With HSE06+D3, we obtain for Cs4TaAsS3 (space group P1) an E_form of -1.2 eV atom⁻¹.